Simulation summary

rhombohedral GaInZnO4 [R3m], Si-on-In substitution, ordered host, 1×10²⁰ defects per cm³ in charge state +1, excluding free-carrier scattering / r²SCAN + T-matrix and Boltzmann transport (remark: this method missed its lab check on dopants that give free carriers; the defect's scattering is probably a little low; the real, disordered material conducts heat much less well) / average rate of phonon scattering by defects at 0.5 THz from bond-stiffness changes alone 0.0059 ns⁻¹
C [Fd-3m], interstitial Cu, neutral, 1 unpaired electron, 1e20 defects/cm³ / PBEsol (partly with r²SCAN force constants) + T-matrix and Boltzmann transport (remark: the same calculation in r2SCAN missed its lab check; leaves out scattering by the defect's spin or reorientation; rough, as its electronic state depends on the k-points; the force constants are rough) / average rate of phonon scattering by defects at 4 THz from bond-stiffness changes alone 2.0 ns⁻¹ / average rate of phonon scattering by defects at 6 THz from bond-stiffness changes alone 16 ns⁻¹ / average rate of phonon scattering by defects at 8 THz from bond-stiffness changes alone 100 ns⁻¹ / average rate of phonon scattering by defects at 12 THz from bond-stiffness changes alone 190 ns⁻¹ / average rate of phonon scattering by defects at 16 THz from bond-stiffness changes alone 190 ns⁻¹ / average rate of phonon scattering by defects at 24 THz from bond-stiffness changes alone 170 ns⁻¹
4H-SiC [P63mc], Re on Si's site, 4H polytype, hexagonal (h) Si site, charge +1, 2 unpaired electrons, no free-carrier scattering, 1e20 defects/cm³ / PBEsol (partly with r²SCAN force constants) + T-matrix and Boltzmann transport (remark: the same calculation in r2SCAN missed its lab check on dopants that give free carriers; the defect's scattering is probably a little low; leaves out scattering by the defect's spin or reorientation; from a small supercell, whose images affect the defect strongly) / average rate of phonon scattering by defects at 2 THz from bond-stiffness changes alone 0.11 ns⁻¹ / average rate of phonon scattering by defects at 3 THz from bond-stiffness changes alone 0.59 ns⁻¹ / average rate of phonon scattering by defects at 4 THz from bond-stiffness changes alone 1.9 ns⁻¹ / average rate of phonon scattering by defects at 6 THz from bond-stiffness changes alone 14 ns⁻¹ / average rate of phonon scattering by defects at 8 THz from bond-stiffness changes alone 88 ns⁻¹ / average rate of phonon scattering by defects at 12 THz from bond-stiffness changes alone 51 ns⁻¹
β-Ga2O3 [C2/m], Cd-on-Ga substitution, octahedral Ga site, -1 charge state, free-carrier scattering neglected, defect concentration 1×10²⁰ cm⁻³ / HSE06 (partly with r²SCAN force constants) + T-matrix and Boltzmann transport (remark: the same calculation in r2SCAN missed its lab check on dopants that give free carriers; the defect's scattering is probably a little low) / average rate of phonon scattering by defects at 1.5 THz from bond-stiffness changes alone 0.95 ns⁻¹ / average rate of phonon scattering by defects at 2 THz from bond-stiffness changes alone 4.1 ns⁻¹ / average rate of phonon scattering by defects at 3 THz from bond-stiffness changes alone 54 ns⁻¹ / average rate of phonon scattering by defects at 4 THz from bond-stiffness changes alone 54 ns⁻¹ / average rate of phonon scattering by defects at 6 THz from bond-stiffness changes alone 51 ns⁻¹
wurtzite GaN [P63mc], interstitial Fe, charge +3, 5 unpaired electrons, no free-carrier scattering, 1e20 defects/cm³ / HSE06 (partly with r²SCAN force constants) + T-matrix and Boltzmann transport (remark: the same calculation in r2SCAN missed its lab check on dopants that give free carriers; the defect's scattering is probably a little low; leaves out scattering by the defect's spin or reorientation) / average rate of phonon scattering by defects at 1 THz from bond-stiffness changes alone 0.072 ns⁻¹ / average rate of phonon scattering by defects at 1.5 THz from bond-stiffness changes alone 0.46 ns⁻¹ / average rate of phonon scattering by defects at 2 THz from bond-stiffness changes alone 2.0 ns⁻¹ / average rate of phonon scattering by defects at 3 THz from bond-stiffness changes alone 76 ns⁻¹ / average rate of phonon scattering by defects at 4 THz from bond-stiffness changes alone 120 ns⁻¹ / average rate of phonon scattering by defects at 6 THz from bond-stiffness changes alone 140 ns⁻¹
zinc-blende GaAs, Ti-on-Ga substitution, charge 0, 1 unpaired e⁻, defect conc. 1E20/cm³ / r²SCAN + T-matrix and Boltzmann transport (remark: this method missed its lab check; leaves out scattering by the defect's spin or reorientation) / average rate of phonon scattering by defects at 0.5 THz from bond-stiffness changes alone 0.068 ns⁻¹ / average rate of phonon scattering by defects at 1 THz from bond-stiffness changes alone 1.4 ns⁻¹ / average rate of phonon scattering by defects at 1.5 THz from bond-stiffness changes alone 13 ns⁻¹ / average rate of phonon scattering by defects at 2 THz from bond-stiffness changes alone 73 ns⁻¹ / average rate of phonon scattering by defects at 3 THz from bond-stiffness changes alone 34 ns⁻¹ / average rate of phonon scattering by defects at 4 THz from bond-stiffness changes alone 2.6 ns⁻¹
B4 ZnO, Fe in an interstitial position, q = +3, S = 5/2, without phonon–carrier scattering, n_def = 1×10²⁰ cm⁻³ / PBEsol (partly with r²SCAN force constants) + T-matrix and Boltzmann transport (remark: the same calculation in r2SCAN missed its lab check on dopants that give free carriers; the defect's scattering is probably a little low; leaves out scattering by the defect's spin or reorientation; the longest shear waves are probably too slow) / average rate of phonon scattering by defects at 0.5 THz from bond-stiffness changes alone 0.19 ns⁻¹ / average rate of phonon scattering by defects at 1 THz from bond-stiffness changes alone 2.6 ns⁻¹